First-principles data

PBE run on GeSiN2O, slab model of the (100) surface, ≈10-Å-thick layer with the outermost N substituted by As, indices in the ordered crystal's lattice basis finished: electron affinity = 3.8 eV